When Cs2Ag2I3Cl3 [Fmm2] is calculated with PBE, the formation energy is -0.98 eV/atom.
When a (1 1 0) slab of orthorhombic tridymite (SiO2) [#20] (film thickness 4.4 Å) is calculated with HSE06@PBE, the electron affinity is 2.44 eV. In experiments on SiO2 (amorphous), the electron affinity is 0.9 eV (300 K, approximate).